DFT results

| formula | symmetry | system | theory | remark | result |
|---|---|---|---|---|---|
| IrSbAs | P2<sub>1</sub>/c, #14 | As-site Sn (SnAs), under the most favorable growth conditions for the defect | r2SCAN with HSE06 band edges | - | formation energy with the Fermi level at midgap 0.43 eV |
| monoclinic hafnium oxide | - | Al–S defect pair (AlHf–SO) | r2SCAN meta-GGA | a level of Al_Hf–S_O may be missing | metastable (4+/3+) charge transition level above the VBM -0.42 eV; metastable (3+/2+) charge transition level above the VBM 2.51 eV; metastable (2+/+) charge transition level above the VBM 0.94 eV; metastable (+/0) charge transition level above the VBM 1.77 eV; metastable (0/-) charge transition level above the VBM 1.13 eV |
| Ca2ScSbO6 | P21/c | O vacancy, site 4e at 0.36 0.21 0.05 | HSE06 hybrid DFT | further charges may be stable | (2+/0) charge transition level above the VBM 2.91 eV; (2+/0) charge transition level below the CBM 2.87 eV |
| LaZn<sub>3</sub>As<sub>3</sub> | Pnma, #62 | H in an interstitial position (H<sub>i</sub>) | r2SCAN with HSE06 band edges | - | (+/0) charge transition level above the VBM 0.44 eV; (+/0) charge transition level below the CBM 0.01 eV; (0/-) charge transition level above the VBM 0.44 eV; (0/-) charge transition level below the CBM 0.00 eV |